DFT results

transition-state theory on r2SCAN+rVV10 predicts that the reaction O-Si(OEt)3* + H2O → O-Si(OH)(OEt)2* + EtOH (co-reactant's ligand exchange; following O-H* + Si(OEt)4 → O-Si(OEt)3* + EtOH; the grafted Si is bonded to one O of the surface) on α-cristobalite SiO2(101) with 4.9 single silanols per nm² (1.63 nm² cell) (remark: this method missed its lab check on barriers; a higher saddle may lie on the way) has a log10 of the rate of crossing the barrier in s⁻¹ (from the gas at 1 Torr, per free site, 100 °C) of -5.4, a log10 of the rate of crossing the barrier in s⁻¹ (from the gas at 1 Torr, per free site, 200 °C) of -4.1, a log10 of the rate of crossing the barrier in s⁻¹ (from the gas at 1 Torr, per free site, 300 °C) of -3.3, a log10 of the rate of crossing the barrier in s⁻¹ (from the gas at 1 Torr, per free site, 400 °C) of -2.8, a log10 of the rate constant of crossing the barrier in s⁻¹ (from the adsorbed state, 100 °C) of -3.6 and a log10 of the rate constant of crossing the barrier in s⁻¹ (from the adsorbed state, 200 °C) of -0.5.